With r²SCAN, we obtain for Ta3Mo3Si8 (Amm2) a cell volume per atom of 14 Å³ per atom. Calculations on a two-dimensional crystal of rhombohedral InSbO3 (#148) (3L) with HSEsol yield a calculated minimum vertical band gap of 4.212 eV. With r²SCAN, we obtain for a Pb dopant on an As site in tetragonal LaRhAsO (#129) (site fraction 1/8) an energy of substitution of 1.1 eV. Calculations on Cu substituting for Pt in La2PtAuZn4 (Amm2) (1 in 4) with GGA-PBEsol yield an energy of substitution of 1.6 eV. With r2SCAN+D3(BJ)-ATM, we obtain for a neutral S vacancy (site 3 of 8) in trigonal SnZrNb2S8 (#156) (pure-element reservoirs, 48-atom supercell) an energy of formation of 4.0 eV. With TASK, we obtain for orthorhombic YSc2GaO (#63) a density of electronic states g(E) within roughly 0.4 eV on either side of the Fermi level of 0.638 states/eV per atom. Calculations on trigonal SrFe2O6 (#162) with r2SCAN+rVV10 (remark: doubtful: it includes the strain energy of another functional's geometry) yield an E_f of -1.8 eV/atom. Calculations on an As dopant on a N site (next to 6 Ta) in trigonal ordered TaW0.5Mo0.5N2 (#156) (site fraction 1/16) with r²SCAN yield a lattice parameter a of 2.933 angstrom, a c-axis length of 11.71 angstrom, a mean dopant–neighbour distance over the 6 closest atoms of 2.403 angstrom and a relative variation of the volume per atom of 4.439 %. With GGA-PBEsol, we obtain for tetragonal Hf2TaGe2 (#127) a cell volume per atom of 18 Å³ per atom. Calculations on Ti5Co7 (P-3m1) with MACE-MPA-0 (machine-learned potential) yield a lowest optical phonon frequency at Γ (imaginary shown as negative) of 73.44 cm-1. Calculations on ScMo2In4 (I4/mmm) with DFT-LDA yield a cell volume per atom of 19 Å³ per atom. With r²SCAN, we obtain for triclinic Zr2Ti2Nb2Ni9 (#1) a density of electronic states g(E) within roughly 0.4 eV on either side of the Fermi level of 0.839 states/eV per atom and an E_mix (ref. Ti2Nb4Ni9 and Zr4Ti2Ni9, both Cm) of 6.955 meV atom⁻¹. Calculations on a neutral Ar interstitial defect in Th3P4-type La3Te4 (cell size N_atoms = 28) with r²SCAN yield a maximum host-atom displacement of 0.343 angstrom. With HISS, we obtain for hexagonal Au2ZnGa2 (#194) a density of electronic states g(E) within roughly 0.4 eV on either side of the Fermi level of 0.298 states/eV per atom. With HSE06+D3(BJ), we obtain for monoclinic POF (#4) a calculated widest DOS gap near the Fermi level EF of 5.320 eV and a calculated gap between the highest occupied and lowest unoccupied levels of 5.320 eV. Calculations on orthorhombic ordered Ba0.5Sr0.5FeRhP2 (#21) with HSE yield a calculated energy gap of 0.0 eV. With mBEEF, we obtain for orthorhombic Fe3Co2NiGe3 (#38) a net magnetic moment μ of 1.0 Bohr magnetons per atom. With MACE-MPA-0 (machine-learned potential), we obtain for orthorhombic ordered Ta1.5Nb0.5Ru3 (#38) a bulk elastic modulus of 202 GPa. Calculations on the (11-20) face of rhombohedral CsReCl6 (#148) (14.0 Å thick) with HSE yield a maximum spin magnetic moment on a single atom of 1.390 μB. Calculations on Zr substituting for Y (next to 2 Au and 4 Se) in Y5AuSe4 (I4/m) (1 in 20) with HSE yield an energy of substitution of 1.2 eV. Calculations on an As dopant on an Al site in tetragonal Pt2CuAl (#123) (site fraction 1/8) with r²SCAN yield a density of electronic states g(E) within roughly 0.4 eV on either side of the Fermi level of 0.241 states/eV per atom. With vdW-DF-C09, we obtain for trigonal Mg3Y3IrAgCu (#143) a density of electronic states g(E) within roughly 0.4 eV on either side of the Fermi level of 0.760 states/eV per atom. Calculations on a two-dimensional crystal of monoclinic ordered Hf0.6Zr0.4S1.8Te0.2 (#8) (1-layer slab) with r2SCAN+D3(BJ) yield an E_f of -1.7 eV/atom. With HSE, we obtain for tetragonal ordered Ba0.75Ca0.25MgBi2 (#107) (remark: doubtful: so small a gap may close between the k-points) a calculated energy gap of 0.1 eV.